Computed values

Task: estimate the r²SCAN-D4/SMD//B3LYP-D4 result for the aqueous cleavage of the Si-Cl bond of Si(SiH3)3-Cl (a cluster model of silicon after a halogen's etch) by HO2⁻ (keeping its O-O bond) (3 further explicit waters, etchant at 1 mol/L, associative path) (remark: this method missed its lab check; rough, as its top isn't a saddle).
Answer: Gibbs energy barrier at 25 °C (largest rise from the reactants or any minimum reached first) 17.8 kJ/mol and log10 of the Eyring rate per bond in s⁻¹ (25 °C, 1 mol/L of etchant) 9.7

Task: estimate the HSE06 result for C on Si's site next to Ti on Si's site in beta-Si3N4 (P63/m) (net spin 1 μB at charge +1 and 0 μB at charge 0, in a metastable form at charge 0) (remark: such barriers missed their lab check, and real ones can be far lower).
Answer: Marcus capture barrier (hole capture at charge 0) 0.01 eV

Q: What does LAK on r²SCAN geometries give for a Zn atom (bonded to 4 O; 3.87 Å from the defect) at an O vacancy (charge 0; the missing O was bonded to 3 In and 1 Zn; nearest metals Zn at 1.8 Å, In at 1.8 Å, In at 2.5 Å, In at 2.7 Å and Zn at 3.8 Å) in amorphous indium zinc oxide with an atomic In:Zn ratio of 2:1 (remark: such values missed their lab check; a learned potential made the glass)?
A: The quadrupole coupling C_Q of ⁶⁷Zn is 24.3 MHz.

Q: What does RPBE on rescaled rev-vdW-DF2 geometries give for H out-diffusion at Si-terminated PtSi(011) (axes b < a < c, the most weakly bound atom of an adsorbed layer of 10.1 H atoms/nm² (8 per cell), with the others left on the surface, from its most stable site 2.37 to 4.73 Å deep to that up to 2.37 Å deep) (remark: not checked against measurements)?
A: The overall barrier (without zero-point energy) is 0.25 eV.

Q: What does r²SCAN ΔSCF on r²SCAN+rVV10 geometries give for a Si atom (in C6H16NSi; bonded to 2 H and N, and to O of the surface) of reacted SiH3(NiPr2) (split into C6H16NSi (on O) and H (on Zn)) on hydroxylated wurtzite ZnO(0001) surface with 5.6 OH per nm² in bridge sites (coverage 0.92 per nm²) (remark: its lab check passed, but had no case like this; the slab has an unscreened polarization field; the slab's own field lowers the top's lines by roughly 0.2 eV against the substrate's; other products may be lower)?
A: The core-level Si 2p3/2 binding energy (from the vacuum level of the adsorbate-free surface, calibrated to one measured line) is 104.33 eV.

Task: estimate the PBEsol ΔSCF on r²SCAN+rVV10 geometries result for a C atom (in a molecule with no bond to the surface; bonded to 3 H and C; one of 3 alike) of intact adsorbed tBuCOOH on α-cristobalite SiO2(101) with 2.4 OSiMe3 and 2.4 OH per nm² (coverage 0.61 per nm²) (remark: not checked against measurements; one of several forms of this termination; at best metastable, as a reacted form is lower).
Answer: core-level C 1s binding-energy shift (relative to C bonded to 3 H and C in gaseous tBuCOOH, a mean over 3 such atoms) -0.81 eV

Q: What does DD-PBE0 on HSE06 geometries give for the W_Hf-Zr_Hf complex in monoclinic hafnia (charge 0, spin 1, about C1 symmetry, nucleus: O with 1 Zr at 2.04 Å, 1 W at 2.05 Å and 1 Hf at 2.11 Å, 2.05 Å from the atom with the most spin)?
A: The isotropic ¹⁷O hyperfine coupling a is 2.31 MHz, the axial ¹⁷O hyperfine coupling b (A∥ = a + 2b) is -2.85 MHz, the quadrupole coupling eQVzz/h of ¹⁷O is -2.82 MHz and the net spin on the atom (in its Voronoi cell) is 0.085 electrons.

Task: estimate the r²SCAN+rVV10//rev-vdW-DF2 result for the reaction Rh(C2H4)2(acac)* → Rh(C2H4)(acac)* + C2H4* on Rh(100) (acac: acetylacetonate) (remark: this method puts whole depositions too far uphill).
Answer: reaction energy (each species adsorbed separately) -0.93 eV